Simulation summary

Formula	Space group	Case	Theory	Remark	Result
MoSi₂ (molybdenum disilicide)	-	(4 3 -1) surface, C11b structure, unreconstructed, vicinal to (110), second lowest-energy edge termination in PBEsol at midway chemical potentials, whose least coordinated atom is Si with 5 neighbours, with 1 more Si atom per period than the crystal and its terraces would have	RPBE on rescaled PBEsol geometries	not checked against measurements	work function Φ 4.40 eV
an interstitial O2 molecule in amorphous In-Zn oxide (In:Zn = 1:1)	-	at a site beside a void where it rests at charge 0 as a triplet O2 molecule, with O bonded to Zn at 2.39 Å, and O bonded to Zn at 2.46 Å	DD-PBE0	a learned potential made the glass; not checked against measurements, and a related check on crystals missed; one site in one model; includes a lasting rearrangement of the glass	effective correlation energy U_eff 0.36 eV
initially clean MgO(100) with 2.8 adsorbed HCl molecules per nm²	-	reaction HCl(g) → HCl(surface, split or whole), in-plane supercell area: 1.41 nm2	r2SCAN+rVV10	not checked against measurements; a rebuilt layer, which a real surface needn't reach	avg. reaction energy, zero to current coverage -1.44 eV; coverage-averaged reaction energy, 0.7 nm⁻² → this coverage -1.47 eV
SiIOH(a) → SiOH(a) + I(a) on the (110) face of CsCl-prototype RuSi terminated by both Ru and Si	-	-	rev-vdW-DF2	-	d(Si–I) at the transition state for the bond being cleaved 2.69 Å; magnitude of the TS imaginary frequency with the slab atoms held fixed 29 cm⁻¹; net adsorbate charge at the transition state from Bader analysis 0.18 e; ZPE correction to the forward barrier -0.01 eV
substitutional In at the Rh site 4.3 Å below the Al/Rh-terminated RhAl(110) surface	-	-	BEEF-vdW on rescaled rev-vdW-DF2 geometries	the same calculation in rev-vdW-DF2 missed its lab check on pure metals	formation energy of substitutional In at the Rh site relative to InH₃(g) − 3/2 H₂(g) and Rh(s) 2.02 eV
reaction Al(Me-amd)(C2H5)* → Al(C2H5)* + Me-amd* on Al-terminated RuAl(100)	-	Me-amd: N,N'-dimethylacetamidinate	RPBE//rev-vdW-DF2	-	E_a from the adsorbed reactant 0.46 eV
Ru (ruthenium)	P6₃/mmc	Pt on Ru's site at the top of the slip by 1/3[1-100] on (0001)	PBEsol on r2SCAN geometries	not checked against measurements; the reference site may not be converged	ΔE_seg (site adjacent to the fault plane, nearest position, negative = segregation favored) -0.334 eV
H interstitial in low-density amorphous InGaZnO₄ (5.53 g/cm³)	-	N = 168 atoms, sample 6, E_F − E_CBM = 0, with respect to ½H₂	DD-PBE0	a learned potential made the glass; the activation energy is too high, to judge by measurements	E_f + E_m (lowest formation energy, long-range migration barrier), q = +1 0.97 eV